trigonal CoCuNi2Sn4 [P3m1, no. 156] by PET-OMat-S (machine-learned potential) => Hill shear modulus 37.41 GPa, VRH-averaged elastic modulus E 100.1 GPa, C11 139.4 GPa, C12 95.66 GPa, C13 73.98 GPa, C33 164.1 GPa
monoclinic O8Pb2Sn3 [C2/m, no. 12], in the Ca2Sn3O8 lattice by r²SCAN => Hill shear modulus 27.27 GPa, VRH-averaged elastic modulus E 77.54 GPa, VRH Poisson's ratio 0.422, longitudinal wave speed cL in a polycrystal 4.949 km s⁻¹, speed of sound (shear waves, polycrystal) 1.821 km s⁻¹
rhombohedral Cd2Na2PSb [R3m, no. 160] by PET-OMat-S (machine-learned potential) => Hill shear modulus 16.60 GPa, VRH-averaged elastic modulus E 43.15 GPa, C11 54.06 GPa, C12 28.90 GPa, C13 22.55 GPa, C33 67.37 GPa
tetragonal Ir4PdTa5 [P4/mmm, no. 123] by PET-MAD-S 1.6 (machine-learned potential) => Hill shear modulus 87.80 GPa, VRH-averaged elastic modulus E 232.7 GPa, C11 388.3 GPa, C12 141.5 GPa, C13 133.6 GPa, C33 400.9 GPa
Mg2SnZnO4 [P2/m] by MACE-MPA-0 (machine-learned potential) (remark: doubtful: the cell is unstable against strain in DFT) => Hill shear modulus 39.08 GPa, VRH-averaged elastic modulus E 104.4 GPa, VRH Poisson's ratio 0.335, longitudinal wave speed cL in a polycrystal 5.476 km s⁻¹, speed of sound (shear waves, polycrystal) 2.727 km s⁻¹, θD from the mean sound velocity 401.1 K
CuZnAs [P63mc] by SevenNet-0 (machine-learned potential) => Hill shear modulus 21.05 GPa, VRH-averaged elastic modulus E 57.13 GPa, C11 129.7 GPa, C12 81.65 GPa, C13 36.33 GPa, C33 76.43 GPa
tetragonal Al6CuPt [P4/mmm, no. 123] by EAM (force field) => Hill shear modulus 43.37 GPa, VRH-averaged elastic modulus E 113.2 GPa, C11 145.3 GPa, C12 79.21 GPa, C13 75.32 GPa, C33 124.1 GPa
cubic Lu2S7Zr2 [Fd-3m, no. 227], in the La2Zr2S7 lattice by r²SCAN => Hill shear modulus 23.99 GPa, VRH-averaged elastic modulus E 63.61 GPa, C11 122.0 GPa, C12 30.32 GPa, C44 15.07 GPa
tetragonal AuZn8 [I4/mmm, no. 139] by PET-MAD-S 1.6 (machine-learned potential) => Hill shear modulus 13.53 GPa, VRH-averaged elastic modulus E 38.54 GPa, C11 104.1 GPa, C12 83.38 GPa, C13 68.73 GPa, C33 116.5 GPa
Ir2Ni4Sn2C [P4/mmm] by MACE-MPA-0 (machine-learned potential) => Hill shear modulus 53.92 GPa, VRH-averaged elastic modulus E 147.6 GPa, C11 284.3 GPa, C12 140.4 GPa, C13 154.3 GPa, C33 224.4 GPa
tetragonal As2Cu2Hf2PbSi [P-4m2, no. 115] by PET-OMat-S (machine-learned potential) => Hill shear modulus 49.88 GPa, VRH-averaged elastic modulus E 131.1 GPa, C11 193.5 GPa, C12 87.50 GPa, C13 85.64 GPa, C33 159.9 GPa
tetragonal sodium lanthanum titanate [P4/mmm, no. 123] by SevenNet-0 (machine-learned potential) => Hill shear modulus 83.52 GPa, VRH-averaged elastic modulus E 215.8 GPa, C11 302.1 GPa, C12 94.47 GPa, C13 117.6 GPa, C33 295.0 GPa
tetragonal HfPdSc2 [P4/mmm, no. 123] by MACE-MPA-0 (machine-learned potential) => Hill shear modulus 34.62 GPa, VRH-averaged elastic modulus E 91.91 GPa, C11 150.5 GPa, C12 53.11 GPa, C13 74.31 GPa, C33 101.7 GPa
hexagonal Fe2O6Sr [P6_3/mcm, no. 193] by PBEsol (remark: not the ground state) => Hill shear modulus 45.01 GPa, VRH-averaged elastic modulus E 119.2 GPa, C11 205.8 GPa, C12 106.6 GPa, C13 70.97 GPa, C33 141.7 GPa
monoclinic AlAsIn2P2 [Cm, no. 8] by MACE-MPA-0 (machine-learned potential) => Hill shear modulus 31.01 GPa, VRH-averaged elastic modulus E 81.55 GPa, VRH Poisson's ratio 0.315, empirical-model Hv 4.683 GPa, longitudinal wave speed cL in a polycrystal 5.163 km s⁻¹, speed of sound (shear waves, polycrystal) 2.684 km s⁻¹
cubic Al4CoMgO8 [F-43m, no. 216] by MACE-MPA-0 (machine-learned potential) => Hill shear modulus 93.28 GPa, VRH-averaged elastic modulus E 240.0 GPa, C11 262.6 GPa, C12 149.5 GPa, C44 130.4 GPa, VRH Poisson's ratio 0.286